DFT results

With r2SCAN ΔSCF on r2SCAN+rVV10 geometries, we obtain for a surface Hf atom (bonded to 6 O, and to O of the adsorbate; 2.0 Å below the adsorbate-free surface's top heavy atom) beside intact adsorbed EtOH on hydroxylated monoclinic HfO2(-111) slab carrying 2.3 terminal OH groups, 2.3 bridging OH groups and 2.3 H2O molecules per square nanometer of surface (adsorbed at a surface density of 0.76 × 10¹⁴ per cm²) (remark: its lab check passed, but had no case like this; less sure for a transition metal in a compound) a ΔBE(Hf 4f7/2) vs. the substrate peak of 0.26 eV, a Hf 4f7/2 CLS in the initial-state approximation, relative to the substrate peak of 0.14 eV and a relaxation contribution to the Hf 4f7/2 chemical shift with respect to the substrate peak of 0.12 eV.